Computed values

compound; space group; case; theory; result
Bi6SeO12; R-3; (10-11) surface, ending in O over Se, from the bulk band edges; r2SCAN meta-GGA; electron affinity 3.88 eV
Ag3NbS4; P-43m; F on S's site; r2SCAN+rVV10 with HSE06 band edges; FWHM at 300 K of the luminescence from hole capture by a centre of charge 0 0.35 eV